DFT results

In7GaP4As4 (R3m), neutral P self-interstitial, 48-atom cell by HSE06 → calculated E_gap (HOMO-LUMO) 0.000 eV
Ca2Pd6Sb (C2/m) by PBEsol → cell volume per atom 19 Å3/atom
Ca2HfIr3 (P6_3/mmc), W incorporated on the Hf sublattice, 16.7% W by r²SCAN-L → density of states within about 0.4 eV of the Fermi energy 0.632 states/eV per atom
zinc-blende InAs (F-43m), Au incorporated on the In sublattice, 1 in 16 by HSE06 → calculated E_gap (HOMO-LUMO) 0.000 eV